When Ca1 Mn2 O6 Os1 (P1, No. 1) is calculated with r2SCAN meta-GGA, the cell volume per atom is 11.5 Å3/atom. When Ba3ZnGa2Al3 (P-62m) is calculated with r2SCAN meta-GGA, the cell volume per atom is 30.1 Å3/atom. When F6 Tc1 V1 (R-3, No. 148) is calculated with PBE+U, the cell volume per atom is 15.0 Å3/atom. We ran r²SCAN+rVV10 on Ni1 O3 Tc1 (R-3, No. 148) and found that its cell volume per atom is 10.2 Å3/atom.